Task: estimate the HSE result for a neutral Y interstitial in Y3PtAl3Si2 in P-62m (27-atom cell).
Answer: density of states within about 0.4 eV of the Fermi level 0.324 states/eV per atom